Computed values

Calculations on Ti3PtN (Cmcm) with r2SCAN yield an electronic density of states N(EF) with SO coupling of 0.65 per eV per atom and an atomisation energy per atom including spin-orbit effects of 6.10 eV/atom.

Calculations on Ba2GaSbS5 (Cmc21) with r2SCAN with spin–orbit coupling yield a spin splitting of the valence band of 2 meV, a conduction-band spin splitting Δc of 7 meV and a conduction band spin splitting parameter αc of 0.12 eV Å.

Calculations on Ba₃Sc₂MoO₉ (P3̄m1) with r2SCAN yield an electron density-of-states effective mass of 4.6 m0, an effective density of states for electrons at T = 300 K of 2.5e+20 cm^-3, a ΔE to next CB of 0.06 eV, an effective hole mass of 2.3 m0, a hole density-of-states effective mass of 3.0 m0 and an effective valence band density of states (300 K) of 1.3e+20 cm^-3.

With r2SCAN+rVV10, we obtain for C8H8F4I2N2 (P21/c) a mean Bader charge on carbon atoms of 0.56 e, a mean Bader charge on hydrogen atoms of 0.06 e, a mean Bader charge on nitrogen atoms of -1.33 e, a mean Bader charge on iodine atoms of 0.21 e and a mean Bader charge on fluorine atoms of -0.68 e.